Computed values

RhCuAl6 (P4/mmm) by PBEsol+SOC → near-Fermi-level density of states (DOS, window half-width ≈ 0.2 eV) 0.396 states/eV per atom
tetragonal CaRh2GaSi (I4mm, #107) by DFT-LDA → near-Fermi-level density of states (DOS, window half-width ≈ 0.2 eV) 0.407 states/eV per atom
orthorhombic GeSi3C3Sn (Amm2, #38) by DFT-LDA → near-Fermi-level density of states (DOS, window half-width ≈ 0.2 eV) 0.096 states/eV per atom
AlGeTe2 (R-3m) by HSE06 hybrid DFT → near-Fermi-level density of states (DOS, window half-width ≈ 0.2 eV) 0.290 states/eV per atom, Fermi-surface average of vF 9.002 10⁵ m/s, GH 33.66 GPa, modulus of elasticity (Hill average) 84.58 GPa, elastic stiffness c11 97.68 GPa, elastic stiffness c12 36.25 GPa
tetragonal CuPdP (P4/nmm, #129) by r2SCAN meta-GGA → near-Fermi-level density of states (DOS, window half-width ≈ 0.2 eV) 0.531 states/eV per atom, isotropically averaged Drude plasma energy 5.665 eV, intraband plasma energy for polarisation parallel to the basal plane 5.905 eV, Drude ħω_p (c-axis component) 5.152 eV, mean ρ0 × λ over crystal directions 9.158 10⁻¹⁶ Ω m², basal-plane resistivity scaling figure of merit (ρ0λ) 8.436 10⁻¹⁶ Ω m²
TiNb2Si2C5 (P3m1) by DFT (PBEsol) → near-Fermi-level density of states (DOS, window half-width ≈ 0.2 eV) 0.373 states/eV per atom
orthorhombic Nb3MoCN2 (Imm2, #44) by HSE06 hybrid DFT → near-Fermi-level density of states (DOS, window half-width ≈ 0.2 eV) 0.298 states/eV per atom
tetragonal Ti2TaNi (P4/mmm, #123) by HSE06 hybrid DFT → near-Fermi-level density of states (DOS, window half-width ≈ 0.2 eV) 0.505 states/eV per atom, Fermi-surface average of vF 3.383 10⁵ m/s, GH 73.08 GPa, modulus of elasticity (Hill average) 191.7 GPa, elastic stiffness c11 306.2 GPa, elastic stiffness c12 69.28 GPa
tetragonal In4GeS3 (I4/mmm, #139), uniaxially strained by +2% along [100], zero transverse strain by HSE06 hybrid DFT → near-Fermi-level density of states (DOS, window half-width ≈ 0.2 eV) 0.227 states/eV per atom, E_strained − E_unstrained 2.883 meV atom⁻¹, longitudinal stress in uniaxial tension (+) or compression (−) 1.961 GPa
Ag2HgGeS2Te2 (Fmm2) by DFT-LDA → near-Fermi-level density of states (DOS, window half-width ≈ 0.2 eV) 0.105 states/eV per atom
hexagonal ScSi2 (P6/mmm, #191) by DFT-LDA → near-Fermi-level density of states (DOS, window half-width ≈ 0.2 eV) 0.575 states/eV per atom, Fermi-surface average of vF 6.157 10⁵ m/s
Fe7Co (R-3m) by AM05 → near-Fermi-level density of states (DOS, window half-width ≈ 0.2 eV) 0.769 states/eV per atom, spin polarization ratio near the Fermi energy 20.05 %, highest spin magnetic moment among all atomic sites 2.542 μ_B
tetragonal BaPt2Li4 (I4/mmm, #139) by vdW-DF-cx → near-Fermi-level density of states (DOS, window half-width ≈ 0.2 eV) 0.505 states/eV per atom
cubic NbCo4Al (F-43m, #216) by SG4 → near-Fermi-level density of states (DOS, window half-width ≈ 0.2 eV) 1.226 states/eV per atom, GH 102.0 GPa, modulus of elasticity (Hill average) 268.1 GPa, elastic stiffness c11 349.4 GPa, elastic stiffness c12 185.0 GPa, elastic stiffness c44 117.9 GPa
rhombohedral Rh2Cu3 (R-3m, #166), under biaxial strain of +1.5% in the (0001) plane, other dimensions fixed by r²SCAN+SOC → near-Fermi-level density of states (DOS, window half-width ≈ 0.2 eV) 0.881 states/eV per atom, E_strained − E_unstrained 8.293 meV atom⁻¹, avg. in-plane stress (+ = tension) 6.665 GPa
Hf2NbCN2 (Imm2) by DFT-LDA → near-Fermi-level density of states (DOS, window half-width ≈ 0.2 eV) 0.317 states/eV per atom
tetragonal Mn2As (P4/nmm, #129), keeping the Mn2Sb lattice by HSE06 hybrid DFT → near-Fermi-level density of states (DOS, window half-width ≈ 0.2 eV) 0.160 states/eV per atom, spin polarization ratio near the Fermi energy -11.07 %, highest spin magnetic moment among all atomic sites 4.573 μ_B [experiment: unstrained Mn2As (Cu2Sb (C38) type, P4/nmm): ordered moment = 3.5 μB (for Mn, 298 K, B site, neutron diffraction)]
tetragonal Cu2IrHg (P4/mmm, #123) by r2SCAN meta-GGA → near-Fermi-level density of states (DOS, window half-width ≈ 0.2 eV) 0.536 states/eV per atom, Fermi-surface average of vF 4.650 10⁵ m/s
tetragonal TaMoW3 (I4mm, #107) by DFT (PBEsol) → near-Fermi-level density of states (DOS, window half-width ≈ 0.2 eV) 0.338 states/eV per atom, GH 138.1 GPa, modulus of elasticity (Hill average) 357.6 GPa, elastic stiffness c11 504.7 GPa, elastic stiffness c12 185.0 GPa, elastic stiffness c13 186.1 GPa
rhombohedral Ca2AuB (R3m, #160), keeping the Ca2IrB lattice by HSE06 hybrid DFT → near-Fermi-level density of states (DOS, window half-width ≈ 0.2 eV) 0.573 states/eV per atom
monoclinic Ba2ScZrO6 (C2/m, #12), keeping the Ba2YZrO6 lattice by DFT (PBEsol) → near-Fermi-level density of states (DOS, window half-width ≈ 0.2 eV) 0.707 states/eV per atom
cubic Rh3Sn (Pm-3m, #221) by r2SCAN meta-GGA → near-Fermi-level density of states (DOS, window half-width ≈ 0.2 eV) 0.926 states/eV per atom, Fermi-surface average of vF 3.530 10⁵ m/s, isotropically averaged Drude plasma energy 4.979 eV, mean ρ0 × λ over crystal directions 8.732 10⁻¹⁶ Ω m², energy difference ΔE with respect to the P63/mmc phase 21.59 meV atom⁻¹
hexagonal ScTa3 (P63/mmc, #194) by HSE06 hybrid DFT → near-Fermi-level density of states (DOS, window half-width ≈ 0.2 eV) 0.753 states/eV per atom
monoclinic TaNbMoP3 (Cm, #8) by MS-PBEl → near-Fermi-level density of states (DOS, window half-width ≈ 0.2 eV) 0.373 states/eV per atom
tetragonal Y4Rh3Pd (P4/mmm, #123) by HISS → near-Fermi-level density of states (DOS, window half-width ≈ 0.2 eV) 0.371 states/eV per atom
trigonal Ta2NbW3C3 (P3m1, #156) by DFT (PBEsol) → near-Fermi-level density of states (DOS, window half-width ≈ 0.2 eV) 0.328 states/eV per atom, GH 170.7 GPa, modulus of elasticity (Hill average) 429.4 GPa, elastic stiffness c11 539.8 GPa, elastic stiffness c12 141.0 GPa, elastic stiffness c13 191.4 GPa
rhombohedral LiMoCl6 (R-3, #148) by PBEsol+SOC → near-Fermi-level density of states (DOS, window half-width ≈ 0.2 eV) 0.574 states/eV per atom, highest spin magnetic moment among all atomic sites 0.841 μ_B, magnitude of the largest atomic orbital magnetic moment 0.128 μ_B
tetragonal TiPtAl2 (P4/mmm, #123) by DFT-LDA → near-Fermi-level density of states (DOS, window half-width ≈ 0.2 eV) 0.504 states/eV per atom, Fermi-surface average of vF 4.737 10⁵ m/s
AgInTe2 (R3m) by HSE06 hybrid DFT → near-Fermi-level density of states (DOS, window half-width ≈ 0.2 eV) 0.063 states/eV per atom
trigonal TaNbTi2C2 (P3m1, #156), keeping the TaNbMo2C2 lattice by DFT (PBEsol) → near-Fermi-level density of states (DOS, window half-width ≈ 0.2 eV) 0.937 states/eV per atom, isotropically averaged Drude plasma energy 4.252 eV, intraband plasma energy for polarisation parallel to the basal plane 4.302 eV, Drude ħω_p (c-axis component) 4.150 eV, mean ρ0 × λ over crystal directions 8.466 10⁻¹⁶ Ω m², basal-plane resistivity scaling figure of merit (ρ0λ) 8.207 10⁻¹⁶ Ω m²
hexagonal CdYZn4 (P6/mmm, #191), keeping the MgYZn4 lattice by optPBE-vdW → near-Fermi-level density of states (DOS, window half-width ≈ 0.2 eV) 0.456 states/eV per atom
Co4Cu5 (I4/mmm) by DFT (PBEsol) → near-Fermi-level density of states (DOS, window half-width ≈ 0.2 eV) 0.854 states/eV per atom, spin polarization ratio near the Fermi energy -63.65 %, GH 75.61 GPa, modulus of elasticity (Hill average) 201.0 GPa, elastic stiffness c11 323.8 GPa, elastic stiffness c12 96.59 GPa